First-principles data

1. Hf₂ZrNbO₈ (P4̄m2, no. 115), +0.5% (110) biaxial strain: rev-vdW-DF2 (remark: doubtful) density of states within about 0.4 eV of the Fermi level 0.260 states/eV per atom
2. Fe₃Co₄Ni₅ (P2/m, no. 10): DFT (LDA) density of states within about 0.4 eV of the Fermi level 1.003 states/eV per atom, spin polarisation near the Fermi level -30.99 %, largest spin moment on one atom 2.646 μB